DFT results

We ran PBEsol ΔSCF on r2SCAN+rVV10 geometries on a surface Ru atom (bonded to O and 9 Ru, and to Pt of the adsorbate; 1.1 Å below the adsorbate-free surface's top heavy atom; one of 2 alike) beside the adsorbed product of the step Pt(MeCp)Me3 → Pt(MeCp)Me2* + Me* on Ru(0001), with a quarter layer of O in hcp hollows (2×2) (coverage 0.99 per nm²) (remark: its lab check passed, but had no case like this; the product may have lower forms) and found that its Ru 3d5/2 core-level binding energy relative to EF (calibrated against one experimental peak) is 280.19 eV and its Ru 3d5/2 CLS relative to the substrate component is 0.20 eV.

When a surface Ru atom (bonded to 6 Al and 4 Ru, and to Mo of the adsorbate; 0.2 Å below the adsorbate-free surface's top heavy atom) beside reacted MoF6 (split into F5Mo (on Al and Ru) and F (on Al and Ru)) on bare RuAl(110) surface (at a coverage of 1.00/nm²) is calculated with RPBE ΔSCF on r2SCAN+rVV10 geometries (remark: its lab check passed, but had no case like this; its calibration, in a metal, may not carry over; other products may be lower), the Ru 3d5/2 core-level binding energy relative to EF (calibrated against one experimental peak) is 279.49 eV.